DFT results

hydroxylated monoclinic ZrO2(-111), with 4.5 bridging OH per nm², surface Zr atom (bonded to 6 O; 1.7 Å below the surface's top heavy atom; one of 3 alike) by PBEsol ΔSCF on r²SCAN+rVV10 geometries (remark: its lab check passed, but had no case like this; less sure for a transition metal in a compound) -> ΔBE(Zr 3d5/2) vs. the substrate peak -0.19 eV
amorphous SiO2 with 4.1 OH per nm², Zr atom (in a molecule with no bond to the surface; bonded to 3 N and 5 C) of intact adsorbed ZrCp(NMe2)3, coverage 0.69 per nm² by r²SCAN ΔSCF on r²SCAN+rVV10 geometries (remark: not checked against measurements; one small patch, and a learned potential made the glass; the surface is metastable, as it has a lower form; at best metastable, as a reacted form is lower; less sure for a transition metal in a compound) -> core-level Zr 3d5/2 binding-energy shift (relative to Zr bonded to 3 N and 5 C in gaseous ZrCp(NMe2)3) 0.87 eV, initial-state part of the Zr 3d5/2 shift (relative to Zr bonded to 3 N and 5 C in gaseous ZrCp(NMe2)3) 1.43 eV, final-state (screening) part of the Zr 3d5/2 shift (relative to Zr bonded to 3 N and 5 C in gaseous ZrCp(NMe2)3) -0.56 eV